AgPtEuGe2 in I-4m2 / HSE (remark: not the ground state) / enthalpy of formation: -0.6 eV atom⁻¹
YLiOS in P4/nmm / mTASK / harmonic mean of the directional hole effective masses: 0.767 m_0
ordered Ge0.75Si0.25 in P-3m1 / GGA-PBEsol / enthalpy of formation: 0.0 eV atom⁻¹
Pb2HfGeO8 in Cmmm / GGA-PBEsol / atomic volume: 12 A^3/atom
Ga2S2Se in Cc, -2% biaxial strain in the (001) plane / rSCAN / atomic volume: 23 A^3/atom
ordered BaZn2Al0.5Ga0.5In in Amm2 / GGA-PBEsol (remark: without LO-TO splitting) / highest phonon wavenumber at q = 0 (without LO–TO splitting): 225 cm^-1
Cu2Mg2Sr3As4 in P-3m1 / GGA-PBEsol / bulk modulus B_0: 58 GPa
Ga2PtRhTi2 in P-6m2, ε_biax = +1.6% in the (0001) plane / GGA-PBEsol / theoretical E_g: 0.0 eV
Al2Zn2La in I4/mmm / MS-PBEl (remark: doubtful: it includes the strain energy of another functional's geometry) / enthalpy of formation: -0.5 eV atom⁻¹
Au3Zr in I4/mmm / r²SCAN / in-plane ρλ product: 10.38 10⁻¹⁶ Ω m² / c-axis resistivity–mean free path product: 15.77 10⁻¹⁶ Ω m²
FeNi2Te4 in C2/m, at 10 GPa / GGA-PBEsol / theoretical E_g: 0.0 eV
L21 InCo2Cr, in the TiCo2In lattice / r²SCAN (remark: without LO-TO splitting) / highest phonon wavenumber at q = 0 (without LO–TO splitting): 229 cm^-1
Al2Ga4As5P in Cm / GFN1-xTB (tight binding) / atomic volume: 23 A^3/atom
RhNaS2 in P-3m1, +1% [11-20] uniaxial strain / GGA-PBEsol (remark: doubtful) / static ε_r: 14
Al7Ru in Cmmm / r2SCAN+D3(BJ)+SOC / electronic density of states near the Fermi level (within about 0.2 eV): 0.448 states/eV per atom
ordered ZnS0.25Se0.25Te0.5 in P3m1 / MACE-MPA-0 (machine-learned potential) / Voigt–Reuss–Hill shear modulus: 20.88 GPa / VRH Young's modulus: 54.71 GPa / C11: 75.69 GPa / C12: 37.21 GPa / C13: 27.68 GPa / C33: 95.93 GPa
IrRuBaGe2 in F222 / GGA-PBEsol / electronic density of states near the Fermi level (within about 0.4 eV): 0.395 states/eV per atom
AlHgSI in P3m1 / r2SCAN+D3(BJ) (remark: without LO-TO splitting) / highest phonon wavenumber at q = 0 (without LO–TO splitting): 451 cm^-1
ordered In0.5Ga0.5 in P-6m2 / GGA-PBEsol / Debye temperature (elastic): 73.26 K
Au2Mo in Fd-3m / PET-OMat-S (machine-learned potential) / lowest zone-center optical phonon frequency (negative if imaginary): -48.60 cm^-1
IrFeLaSi2 in I-4m2 / PBEsol+SOC / electronic density of states near the Fermi level (within about 0.2 eV): 0.545 states/eV per atom
LaNbO4 in I41/amd / HSE06+BSE (remark: doubtful) / binding energy E_bind of the lowest momentum-direct exciton: 0.939 eV / photon energy of the first optically allowed exciton resonance: 4.966 eV / refractive index at 589 nm including excitonic effects: 2.047 [experiment: LaNbO4 (C2/c): refractive index 2.105 (at 589 nm, middle principal value)]
Al3YC3 in P63/mmc / evGW@r2SCAN / theoretical E_g: 0.6 eV
Al3NiCu2Ti2Hf in Amm2 / r²SCAN / electron-phonon resistivity at 300 K: 47 μΩ cm